Computed values

Crystal  Method  v_L (polycrystal) [km/s]  v_t (polycrystal) [km/s]  Elastic Debye temperature [K]
β-tantalum oxynitride  r2SCAN, from the elastic constants  6.63  3.60  540